r2SCAN predicts that BiSbV2O8 [I-4] has an average electron effective mass of 1.03 m_0.
PBEsol gives Al5InP2As3Sb [Pmm2] a hole eff. mass (directional harmonic avg.) of 0.282 m_0, a VRH shear modulus G of 36.81 GPa, a Young's modulus E in the Hill approximation of 93.93 GPa, a highest zone-center phonon frequency of the computed cell of 424.7 cm-1, a ΔE_mix vs. Pmm2 In6P2As3Sb and Pmm2 Al6P2As3Sb of 9.661 meV atom⁻¹ and a Poisson's ratio (Voigt–Reuss–Hill average) of 0.276.
HSE06 gives a neutral Y vacancy in YAgAl [P31m] (54-atom cell, from the pure elements) (remark: doubtful: it includes the strain energy of another functional's geometry) a defect formation enthalpy ΔH_f of 2.94 eV.
MS0 predicts that RbNbCl6 [R-3] (remark: doubtful) has an average electron effective mass of 2.81 m_0.
PBEsol predicts that Ca2Rh2Sb [C2/c] has a separation of the closest pair of atoms of 2.605 angstrom.
r2SCAN predicts that Hf2S3 [R-3] has a DOS near E_F (about ±0.2 eV) of 0.346 states/eV per atom.
EAM (force field) predicts that Ta2PtAl3 [P63/mmc] (remark: doubtful: it relaxed to a cell whose proportions differ from the given one's by over 8%) has a K_0 of 134 GPa.
r2SCAN gives Cu2ZnO4 [Fd-3m] a volume per atom of 10.1 Å3/atom.
SCAN gives a (110)-oriented InAlAsSb surface [Pmn21] (7.5 Å thick film) (remark: doubtful: it includes the strain energy of another functional's geometry) a surface energy γ of 0.52 J/m^2.
HSE06 predicts that the (110) surface of Al2PAs [I-42d] (5.9 Å film) has a calculated direct band gap of 0.986 eV.
HSEsol predicts that a (100)-oriented W2IrRh surface [I4/mmm] (9.7 Å thick film) (remark: doubtful: it includes the strain energy of another functional's geometry) has a surface energy γ of 3.94 J/m^2.
HSE06 gives the (001) surface of CsO4Br [I41/amd] (7.4 Å film) a calculated direct band gap of 6.060 eV.